At the r²SCAN+rVV10 level, the reaction Hf* + 4 F* + 2 CH3OH(g) → HfF2(OCH3)2(g) + 2 HF(g) at the added Hf atom (originally bonded to 6 F) on HfF4(100) with one added HfF4 unit (1.52 nm² cell) (remark: this method missed its lab check on which materials etch) shows an overall reaction energy per atom removed of 2.92 eV.

According to ωB97M-V//r²SCAN+rVV10, the reaction Sc* + 3 F* + PMe3(g) → Sc vacancy + ScF3(PMe3)(g) at a top Sc atom (originally bonded to 6 F) on sixfold-coordinated site on ScF3(100) (1.62 nm² supercell) (remark: not checked against measurements; includes a rearrangement of the surface; the vacancy's form may be peculiar to r2SCAN+rVV10) has an overall reaction energy per atom removed of 3.30 eV.